DFT results

Q: What does LAK ΔSCF on r2SCAN geometries give for an O atom (neighbours Ga at 1.86 Å (which has 4 O), Ga at 1.91 Å (5 O), In at 2.14 Å (5 O); 2.58 Å from the defect) at interstitial H (charge -1; as H on metal; nearest metals In at 1.8 Å, Ga at 2.1 Å, In at 2.3 Å, Ga at 3.3 Å and In at 3.4 Å) in amorphous ternary oxide containing indium and gallium in a mole ratio of 1 to 1 (remark: not checked against measurements; a learned potential made the glass; usually not the lowest form at this charge; without the cell's charged background, about 0.2 eV higher per unit of positive charge)?
A: The core-level O 1s binding-energy shift (relative to its element's mean in the defect-free film) is -0.68 eV.

Task: estimate the LAK ΔSCF on r2SCAN geometries result for an O atom (neighbours Zn at 1.91 Å (which has 4 O), Ga at 1.94 Å (4 O), Zn at 1.95 Å (4 O), Zn at 2.00 Å (3 O); 2.83 Å from the defect) at an O vacancy holding one H (charge +1; as H on metal; the missing O was bonded to 4 Zn; nearest metals Zn at 1.8 Å, Zn at 1.9 Å, Zn at 1.9 Å, Zn at 2.7 Å and Ga at 3.8 Å) in amorphous ternary oxide containing gallium and zinc in a mole ratio of 1 to 5 (remark: not checked against measurements; a learned potential made the glass; without the cell's charged background, about 0.2 eV higher per unit of positive charge).
Answer: core-level O 1s binding-energy shift (relative to its element's mean in the defect-free film) 0.83 eV

Q: What does HSE06 ΔSCF on r2SCAN+rVV10 geometries give for an O atom (in Cl2MoO; bonded to Mo) of reacted MoO2Cl2 (split into Cl2MoO (on N) and O (on Si)) on Si(100)-(2×1), with one NH2 and one H on each dimer, and every NH2 on the same side of the row (coverage 0.85 per nm²) (remark: not checked against measurements; other products may be lower)?
A: The core-level O 1s binding-energy shift (relative to O bonded to Mo in gaseous MoO2Cl2) is -3.76 eV.

Task: estimate the LAK ΔSCF on r2SCAN geometries result for an O atom (neighbours Zn at 1.88 Å (which has 4 O), In at 2.02 Å (5 O), In at 2.12 Å (6 O); 3.77 Å from the defect) at an O vacancy holding one H (charge +1; as H on metal; the missing O was bonded to 1 In, 1 Ga and 2 Zn; nearest metals Zn at 1.9 Å, In at 2.0 Å, Ga at 2.9 Å, Zn at 3.5 Å and Zn at 3.6 Å) in amorphous In-Ga-Zn oxide (In:Ga:Zn = 5:1:6) (remark: not checked against measurements; a learned potential made the glass; includes a lasting rearrangement of the glass; without the cell's charged background, about 0.2 eV higher per unit of positive charge).
Answer: core-level O 1s binding-energy shift (relative to its element's mean in the defect-free film) -0.67 eV

Task: estimate the PBEsol ΔSCF on r2SCAN+rVV10 geometries result for an O atom (in C5H6OZr; bonded to H and Zr, and to Zr of the surface) of the adsorbed product of the step (O)2Zr(C5H5)(NMe2)* + H2O → (O)2Zr(C5H5)(OH)* + HNMe2 (earlier: ZrCp(NMe2)3 binds at O-H and loses NMe2 as HNMe2, then the grafted group loses NMe2 as HNMe2 to another O-H) on hydroxylated monoclinic ZrO2(-111), with 4.5 bridging OH per nm² (coverage 0.75 per nm²) (remark: not checked against measurements; the product may have lower forms).
Answer: core-level O 1s binding-energy shift (relative to O bonded to 2 H in gaseous H2O) -4.03 eV

Task: estimate the PBEsol ΔSCF on r2SCAN geometries result for Zn on Y's site in cubic Y2O3 (space group Ia-3) (charge -1, on the Y site with 6 O at 2.28 Å, atom: O with 3 Y at 2.22 to 2.29 Å and 1 Zn at 2.27 Å, 2.3 Å from the defect) (remark: such values missed their lab check).
Answer: core-level O 1s binding-energy shift (relative to the perfect crystal) -0.61 eV

Q: What does r2SCAN ΔSCF give for an O atom (bonded to 3 Hf at 2.06 to 2.07 Å; 2.4 Å from the defect's centre; 3.9 Å into the amorphous HfO2 from the electrode's outer plane) at an O vacancy (1.8 Å into the amorphous HfO2 from the electrode's outer plane) in a stack of amorphous HfO₂ layer between (001)-oriented Ti₃AlC electrodes (remark: atoms' shifts narrowly missed their lab check; one small model of the interface; the stack's own moments are left out; the shift's zero is unsure by a few tenths of an eV)?
A: The core-level O 1s binding-energy shift (relative to the mean line 3 to 5.5 Å from the metal in the amorphous HfO2 without the defect) is -0.54 eV.

Q: What does r2SCAN ΔSCF on r2SCAN+rVV10 geometries give for an O atom (bonded to Ru) of intact adsorbed RuO4 on bare amorphous InGaZnO4 (coverage 0.86 per nm²) (remark: not checked against measurements; one small patch, and a learned potential made the glass; less sure, as electrons probably drifted into a level that the hole pulls down)?
A: The core-level O 1s binding-energy shift (relative to O bonded to Ru in gaseous RuO4) is -2.15 eV and the final-state (screening) part of the O 1s shift (relative to O bonded to Ru in gaseous RuO4) is -2.75 eV.

Q: What does HSE06 ΔSCF give for an O atom (bonded to 1 C at 1.47 Å and 1 Si at 1.64 Å with an angle of 115°; bonded to the added C; 0.8 Å into the amorphous SiO2 from the interface at the Si face (0001) of 4H-SiC) at interstitial C (charge 0; 1.0 Å into the amorphous SiO2 from the interface at the Si face (0001) of 4H-SiC) in a stack of SiO2 on the polar faces of 4H-SiC (remark: atoms' shifts narrowly missed their lab check; one small model of the interface; a bond of the stack has broken)?
A: The core-level O 1s binding-energy shift (relative to the mean line inside the amorphous SiO2 without the defect) is -0.91 eV.

Q: What does PBEsol ΔSCF on r2SCAN geometries give for an O atom (bonded to 1 Al at 1.84 Å and 2 Hf at 2.04 to 2.22 Å; bonded to the added Al; 2.0 Å into the monoclinic HfO2(010) from the electrode's outer plane) at Al on Ti's site (in the electrode's outer plane) in a stack of monoclinic HfO2(010) between TiN(001) electrodes with 3.7 more O per nm² (remark: atoms' shifts narrowly missed their lab check; one small model of the interface)?
A: The core-level O 1s binding-energy shift (relative to the same atom without the defect) is 0.25 eV, the initial-state part of the O 1s shift (relative to the same atom without the defect) is -0.19 eV and the final-state (screening) part of the O 1s shift (relative to the same atom without the defect) is 0.44 eV.

Task: estimate the LAK ΔSCF on r2SCAN geometries result for an O atom (neighbours Zn at 1.98 Å (which has 4 O), In at 2.14 Å (5 O), In at 2.15 Å (5 O), In at 2.22 Å (5 O); 2.43 Å from the defect) at an O vacancy holding one H (charge +1; as H on metal; the missing O was bonded to 4 In; nearest metals In at 2.1 Å, In at 2.1 Å, In at 2.4 Å, In at 2.5 Å and In at 3.6 Å) in amorphous In-Zn oxide (In:Zn = 1:1) (remark: not checked against measurements; a learned potential made the glass; without the cell's charged background, about 0.2 eV higher per unit of positive charge).
Answer: core-level O 1s binding-energy shift (relative to its element's mean in the defect-free film) 0.07 eV

Q: What does HSE06 ΔSCF give for an O atom (bonded to 2 Si at 1.62 to 1.64 Å with an angle of 145°; 4.3 Å from the defect's centre; 0.9 Å into the amorphous SiO2 from the interface) at an O vacancy (charge 0; 0.9 Å into the Si from the interface) in a stack of SiO2 on Si(001) (model 2) (remark: atoms' shifts narrowly missed their lab check; one small model of the interface)?
A: The core-level O 1s binding-energy shift (relative to the mean line inside the amorphous SiO2 without the defect) is -0.45 eV.

Q: What does r2SCAN ΔSCF on HSE06 geometries give for an O atom (bonded to 2 Si at 1.54 to 1.66 Å with an angle of 160°; 2.4 Å from the defect's centre; 2.8 Å into the amorphous SiO2 from the interface) at an O vacancy (charge +2; 0.4 Å into the amorphous SiO2 from the interface) in a stack of bilayer model 2 of a-SiO₂ on top of a-InGaZnO₄ (remark: atoms' shifts narrowly missed their lab check; one small model of the interface; includes a wider rearrangement of the stack; a final state kept from drawing electrons into an empty level)?
A: The core-level O 1s binding-energy shift (relative to the same atom without the defect) is 1.95 eV.

Task: estimate the HSE06 ΔSCF on r2SCAN geometries result for an O atom (neighbours In at 2.11 Å (which has 5 O), In at 2.14 Å (6 O), In at 2.18 Å (5 O); 2.56 Å from the defect) at an O vacancy (charge +2; the missing O was bonded to 1 In, 2 Ga and 1 Zn; nearest metals In at 2.2 Å, Ga at 2.2 Å, Ga at 2.4 Å, Zn at 3.1 Å and Ga at 3.2 Å) in a-In–Ga–Zn–O with cation ratio In:Ga:Zn = 4:2:3 (remark: not checked against measurements; a learned potential made the glass; the structure isn't a minimum in HSE06; without the cell's charged background, about 0.2 eV higher per unit of positive charge).
Answer: core-level O 1s binding-energy shift (relative to its element's mean in the defect-free film) 0.15 eV

Q: What does r2SCAN ΔSCF give for a B-for-Si substitution in α-quartz SiO₂ (space group P3₂21) (charge -1, atom: O with 1 B at 1.47 Å and 1 Si at 1.58 Å, 1.5 Å from the defect) (remark: such values missed their lab check)?
A: The core-level O 1s binding-energy shift (relative to the perfect crystal) is -2.15 eV, the initial-state part of the O 1s shift (relative to the perfect crystal) is -2.03 eV and the final-state (screening) part of the O 1s shift (relative to the perfect crystal) is -0.12 eV.

Q: What does HSE06 ΔSCF on r2SCAN geometries give for Rh on Hf's site in HfZrO4 (space group Pc) (polar orthorhombic phase, Hf and Zr in alternate (001) planes, charge -1, atom: O with 1 Hf at 2.02 Å and 2 Zr at 2.02 to 2.14 Å, 2.9 Å from the defect) (remark: such values missed their lab check)?
A: The core-level O 1s binding-energy shift (relative to the same site in the perfect crystal) is -0.72 eV and the core-level O 1s binding-energy shift (relative to the mean over O's sites in the perfect crystal) is -0.47 eV.

Q: What does LAK ΔSCF on r2SCAN geometries give for an O atom (neighbours In at 2.07 Å (which has 4 O), In at 2.15 Å (6 O), In at 2.20 Å (6 O); 2.83 Å from the defect) at an O vacancy (charge 0; the missing O was bonded to 2 In and 1 Ga; nearest metals Ga at 1.6 Å, In at 2.0 Å, In at 2.2 Å, Ga at 3.0 Å and In at 3.5 Å) in amorphous In-Ga oxide (In:Ga = 3:1) (remark: not checked against measurements; a learned potential made the glass)?
A: The core-level O 1s binding-energy shift (relative to its element's mean in the defect-free film) is -0.23 eV.

Task: estimate the HSE06 ΔSCF on r2SCAN geometries result for an O atom (neighbours Ga at 1.83 Å (which has 4 O), Zn at 1.95 Å (4 O), Zn at 1.97 Å (4 O); 2.98 Å from the defect) at an O vacancy holding one H (charge -1; as H on metal; the missing O was bonded to 1 In, 1 Ga and 1 Zn; nearest metals Ga at 1.7 Å, In at 2.1 Å, Zn at 2.5 Å, Ga at 2.9 Å and Ga at 3.1 Å) in a-In–Ga–Zn–O with cation ratio In:Ga:Zn = 1:2:1 (remark: not checked against measurements; a learned potential made the glass; it may ionize in a larger cell; metals trap two of the electrons, and in HSE06 such forms are almost never as stable as charge +1; without the cell's charged background, about 0.2 eV higher per unit of positive charge).
Answer: core-level O 1s binding-energy shift (relative to its element's mean in the defect-free film) 0.03 eV

Task: estimate the HSE06 ΔSCF result for an O atom (bonded to 2 Al at 1.71 to 1.72 Å with an angle of 137°; 5.1 Å from the defect's centre; 1.5 Å into the amorphous Al2O3 from the interface at the N face (000-1) of Al0.25Ga0.75N) at an O vacancy (charge 0; 1.1 Å into the amorphous Al2O3 from the interface at the N face (000-1) of Al0.25Ga0.75N) in a stack of Al₂O₃ film on the Al₀.₂₅Ga₀.₇₅N(0001) substrate (remark: atoms' shifts narrowly missed their lab check; one small model of the interface; the glass has partly ordered; atoms move off their sites).
Answer: core-level O 1s binding-energy shift (relative to the mean line inside the amorphous Al2O3 without the defect) -1.27 eV

Q: What does r2SCAN ΔSCF give for an O atom (neighbours Ga at 1.87 Å (which has 4 O), Ga at 1.89 Å (4 O), Zn at 2.10 Å (4 O); 2.52 Å from the defect) at an O vacancy holding one H (charge -1; as H on metal; the missing O was bonded to 2 Ga and 1 Zn; nearest metals Zn at 1.2 Å, Ga at 1.8 Å, Ga at 2.2 Å, Zn at 3.1 Å and Zn at 3.6 Å) in amorphous In-Ga-Zn oxide (In:Ga:Zn = 1:3:2) (remark: not checked against measurements; a learned potential made the glass; metals trap two of the electrons, and in HSE06 such forms are almost never as stable as charge +1; includes a lasting rearrangement of the glass; without the cell's charged background, about 0.2 eV higher per unit of positive charge)?
A: The core-level O 1s binding-energy shift (relative to its element's mean in the defect-free film) is 0.18 eV.

Q: What does PBEsol ΔSCF on r2SCAN geometries give for a Ge-for-Ga substitution paired with the O self-interstitial in monoclinic Ga₂O₃ (charge +1, on the Ga site with 6 O at 1.94 to 2.08 Å and the O site with 3 Ga at 1.84 to 1.94 Å, atom: O with 1 O at 1.43 Å and 2 Ga at 1.87 to 1.93 Å, bonded to the defect's own O) (remark: such values missed their lab check)?
A: The core-level O 1s binding-energy shift (relative to the same site in the perfect crystal) is 2.44 eV and the core-level O 1s binding-energy shift (relative to the mean over O's sites in the perfect crystal) is 2.23 eV.

Task: estimate the PBEsol ΔSCF on r2SCAN geometries result for a Sn-for-Zn substitution paired with a Sn-for-Zn substitution in wurtzite ZnO (charge +2, atom: O with 1 Sn at 2.02 Å and 3 Zn at 2.06 to 2.07 Å, 2.0 Å from the defect) (remark: such values missed their lab check).
Answer: core-level O 1s binding-energy shift (relative to the perfect crystal) 1.30 eV

Q: What does LAK ΔSCF on r2SCAN geometries give for an O atom (neighbours Zn at 1.91 Å (which has 4 O), Zn at 1.98 Å (4 O), Zn at 1.99 Å (4 O); 3.39 Å from the defect) at an O vacancy holding one H (charge -1; as H on metal; the missing O was bonded to 1 In and 2 Zn; nearest metals Zn at 1.9 Å, Zn at 1.9 Å, In at 2.5 Å, Zn at 3.0 Å and Ga at 3.1 Å) in a-In–Ga–Zn–O with cation ratio In:Ga:Zn = 1:1:4 (remark: not checked against measurements; a learned potential made the glass; metals trap two of the electrons, and in HSE06 such forms are almost never as stable as charge +1; includes a lasting rearrangement of the glass; without the cell's charged background, about 0.2 eV higher per unit of positive charge)?
A: The core-level O 1s binding-energy shift (relative to its element's mean in the defect-free film) is -0.84 eV.

Q: What does PBEsol ΔSCF on HSE06 geometries give for an O atom (bonded to 1 H at 0.96 Å and 1 Ge at 1.74 Å with an angle of 116°; 4.9 Å into the amorphous GeO2 from the interface) in a stack of GeO₂/Ge(001) (remark: atoms' shifts narrowly missed their lab check; one small model of the interface)?
A: The core-level O 1s binding-energy shift (relative to the mean line inside the amorphous GeO2) is 0.47 eV, the initial-state part of the O 1s shift (relative to the mean line inside the amorphous GeO2) is -0.28 eV and the final-state (screening) part of the O 1s shift (relative to the mean line inside the amorphous GeO2) is 0.75 eV.

Q: What does LAK ΔSCF on r2SCAN geometries give for an O atom (neighbours Ga at 1.81 Å (which has 4 O), Ga at 1.92 Å (5 O), In at 2.18 Å (6 O)) in a-In–Ga–Zn–O with cation ratio In:Ga:Zn = 2:2:1 (defect-free, quenched sample 1) (remark: not checked against measurements; a learned potential made the glass)?
A: The core-level O 1s binding-energy shift (relative to its element's mean in the defect-free film) is 0.23 eV.

Q: What does HSE06 ΔSCF on r2SCAN geometries give for an aluminum–oxygen divacancy in corundum (Al₂O₃) (charge -1, atom: O with 3 Al at 1.74 to 1.84 Å, 2.0 Å from the defect) (remark: such values missed their lab check)?
A: The core-level O 1s binding-energy shift (relative to the perfect crystal) is -1.84 eV.

Task: estimate the HSE06 ΔSCF on r2SCAN geometries result for an O atom (neighbours Zn at 1.89 Å (which has 4 O), Zn at 1.98 Å (3 O), Zn at 2.05 Å (4 O), Zn at 2.27 Å (4 O); 2.54 Å from the defect) at an O vacancy holding two H (charge 0; as two H on metals; the missing O was bonded to 1 In and 3 Zn; nearest metals Zn at 1.8 Å, In at 2.1 Å, Zn at 2.1 Å, Zn at 2.6 Å and Zn at 3.5 Å) in amorphous In-Ga-Zn oxide (In:Ga:Zn = 1:1:2) (remark: not checked against measurements; a learned potential made the glass).
Answer: core-level O 1s binding-energy shift (relative to its element's mean in the defect-free film) 0.14 eV

Q: What does RPBE ΔSCF on r2SCAN+rVV10 geometries give for an O atom (bonded to H and C, and to Ru of the surface) of intact adsorbed CF3COOH on adsorbate-free Ru (0001) facet (coverage 0.99 per nm²) (remark: not checked against measurements)?
A: The core-level O 1s binding-energy shift (relative to O bonded to H and C in gaseous CF3COOH, after adding the adsorbate-free surface's work function) is -3.80 eV.

Q: What does r2SCAN ΔSCF on HSE06 geometries give for an O atom (bonded to 1 H at 0.97 Å and 2 Hf at 2.06 to 2.17 Å; bonded to the added H; 0.5 Å into the monoclinic HfO2 from the interface) at an O vacancy with added 2 H (charge +4; 0.9 Å into the amorphous SiO2 from the interface) in a stack of (001)-oriented monoclinic HfO₂ on amorphous SiO₂ (remark: atoms' shifts narrowly missed their lab check; one small model of the interface; includes a wider rearrangement of the stack; atoms move off their sites; the passivant doesn't stay bonded at the defect; the defect has rebonded away from its first site)?
A: The core-level O 1s binding-energy shift (relative to the same atom without the defect) is 1.98 eV.

Q: What does r2SCAN ΔSCF give for an O atom (neighbours Zn at 1.94 Å (which has 4 O), Zn at 2.05 Å (4 O), In at 2.16 Å (6 O), In at 2.33 Å (6 O)) in amorphous ternary oxide containing indium and zinc in a mole ratio of 2 to 1 (defect-free, quenched sample 1) (remark: not checked against measurements; a learned potential made the glass)?
A: The core-level O 1s binding-energy shift (relative to its element's mean in the defect-free film) is 0.16 eV.

Q: What does HSE06 ΔSCF give for an O atom (bonded to 2 Si at 1.61 to 1.62 Å with an angle of 136°; 5.4 Å into the amorphous SiO2 from the interface) in a stack of SiO₂-capped Si₀.₅Ge₀.₅(001) pseudomorphically strained to silicon (remark: atoms' shifts narrowly missed their lab check; one small model of the interface; the alloy is an ordered stand-in)?
A: The core-level O 1s binding-energy shift (relative to the mean line inside the amorphous SiO2) is -0.03 eV.

Q: What does PBEsol ΔSCF on r2SCAN geometries give for N on O's site next to a vacancy of O in monoclinic HfO2 (space group P21/c) (charge +1, on the O site with 3 Hf at 2.04 to 2.14 Å and the O site with 4 Hf at 2.14 to 2.25 Å, atom: O with 4 Hf at 2.02 to 2.29 Å, 4.1 Å from the defect) (remark: such values missed their lab check)?
A: The core-level O 1s binding-energy shift (relative to the same site in the perfect crystal) is 0.56 eV and the core-level O 1s binding-energy shift (relative to the mean over O's sites in the perfect crystal) is 0.80 eV.